Calculated properties

At the DFT (LDA) level, CoNi₃Ga₄Ge₄ (#121) (uniaxial strain ε = -2.4% along [110]) shows a density of states within about 0.4 eV of the Fermi level of 0.490 states/eV per atom.
According to DFT-r2SCAN, ZrRu₆P₄ (#187) has a density of states within about 0.4 eV of the Fermi level of 0.354 states/eV per atom.
According to DFT-r2SCAN, Mg5CdZn4Sn2 (I4/mmm) (+2.4% biaxial strain in the (001) plane) has a density of states within about 0.4 eV of the Fermi level of 0.334 states/eV per atom.
According to N12, NbPt₂ (#71) has a density of states within about 0.4 eV of the Fermi level of 0.589 states/eV per atom.
According to DFT-r2SCAN, MgLaY (#107) has a density of states within about 0.4 eV of the Fermi level of 1.151 states/eV per atom.
According to DFT-PBEsol, Cu₂SnSTe₂ (#36) has a density of states within about 0.4 eV of the Fermi level of 0.333 states/eV per atom and a highest zone-centre vibration of the computed cell of 295.8 cm⁻¹.
According to DFT-HSE06, B27-TiB has a density of states within about 0.4 eV of the Fermi level of 0.354 states/eV per atom.
According to DFT-PBEsol, TiV₂Co₆Sn₃ (#71) (pressure: 4 GPa) has a density of states within about 0.4 eV of the Fermi level of 0.960 states/eV per atom, a spin polarisation near the Fermi level of 9.87 % and a largest spin moment on one atom of 1.025 μB.
At the DFT-HSE06 level, Ga3AlPBi3 (Pmm2) shows a density of states within about 0.4 eV of the Fermi level of 0.028 states/eV per atom.
According to optB88-vdW, Ta₃AlC₂ (#194) (uniaxial strain ε = +0.5% along [0001]) has a density of states within about 0.4 eV of the Fermi level of 0.192 states/eV per atom.
According to HISS, FeMn₄ (#87) (pressure: 4 GPa) (remark: doubtful: the run may have ended in a false, metastable or unconverged electronic or spin state) has a density of states within about 0.4 eV of the Fermi level of 0.514 states/eV per atom and a largest spin moment on one atom of 4.514 μB.
At the BLYP level, KTiF₂BrCl (#139) shows a density of states within about 0.4 eV of the Fermi level of 0.420 states/eV per atom, a spin polarisation near the Fermi level of 95.77 % and a largest spin moment on one atom of 0.949 μB.
According to DFT-r2SCAN, Lu2ZrN3 (P-3m1) has a density of states within about 0.4 eV of the Fermi level of 0.171 states/eV per atom and a highest zone-centre vibration of the computed cell of 580.8 cm⁻¹.
According to OFR2, WBiO₄ (#30) has a density of states within about 0.4 eV of the Fermi level of 0.266 states/eV per atom.
According to AM05, Ag₄InSn (#38) has a density of states within about 0.4 eV of the Fermi level of 0.254 states/eV per atom.
According to LAK, Sc₄HfZrIn₂ (#139) has a density of states within about 0.4 eV of the Fermi level of 0.868 states/eV per atom.
According to rev-vdW-DF2, LiHfSe2 (P-3m1) has a density of states within about 0.4 eV of the Fermi level of 0.366 states/eV per atom and a highest zone-centre vibration of the computed cell of 329.8 cm⁻¹.
At the DFT-HSE06 level, ordered Mg₀.₆Zn₀.₄ (#71) shows a density of states within about 0.4 eV of the Fermi level of 0.280 states/eV per atom.
According to DFT-r2SCAN, Ag₅PdSn₂ (#139) has a density of states within about 0.4 eV of the Fermi level of 0.334 states/eV per atom and a highest zone-centre vibration of the computed cell of 161.7 cm⁻¹.
At the r²SCAN+D3(BJ) level, WTi₃SSe₇ (#156) shows a density of states within about 0.4 eV of the Fermi level of 0.340 states/eV per atom.
At the SCAN level, Hf2Ta3NbC6 (P-3m1) shows a density of states within about 0.4 eV of the Fermi level of 0.277 states/eV per atom.
At the DFT-r2SCAN level, Ba₂EuCaMg₂ (#139) (remark: not the ground state) shows a density of states within about 0.4 eV of the Fermi level of 1.499 states/eV per atom, a spin polarisation near the Fermi level of 33.98 % and a largest spin moment on one atom of 7.138 μB.
According to DFT-r2SCAN, NbC (P-62m) has a density of states within about 0.4 eV of the Fermi level of 0.584 states/eV per atom and a highest zone-centre vibration of the computed cell of 772.7 cm⁻¹.
At the optB88-vdW level, InGeSb (#198) (constrained to the AuGeSb lattice) shows a density of states within about 0.4 eV of the Fermi level of 0.536 states/eV per atom.